First-principles data

MoSe₄W (C2/m, No. 12) by PBE+D3(BJ) => mean interlayer spacing ⟨d⟩ 6.376 Å
hexagonal-diamond Ge (P6₃/mmc, No. 194), (10-11) surface plane, H-terminated 7.7 Å slab by DFT (PBEsol) => VBM depth below vacuum 4.47 eV
Ni2AsBi (P-6m2) by DFT-LDA => DOS within ~0.2 eV of EF 0.601 states/eV per atom, mean Fermi velocity ⟨vF⟩ 5.654 10⁵ m/s
KMgSb (P4/nmm), (100) surface, 4.8 Å film by HSE06@PBE => E_vac − E_CBM 1.85 eV
GaAl2As3 (Imm2), (100) surface, 6.1 Å film by HSE06@PBE => theoretical minimum vertical band gap 1.371 eV
diamond cubic Si (Fd-3m), neutral Si interstitial, 54-atom cell by DFT (PBEsol) => theoretical maximum gap around the Fermi energy 0.402 eV, theoretical highest occupied to lowest unoccupied eigenvalue gap 0.000 eV; vs observed: undoped Si (diamond structure, Fd-3m): band gap 1.12 eV
A15 SnTa₃, neutral V_Ta, 32-atom supercell, Sn-rich conditions by MACE-MPA-0 (machine-learned potential) => E_f 1.83 eV
CoMnNiPd (Pmm2, No. 25), (110) surface plane, 8.5 Å thick film by WC => work function 4.85 eV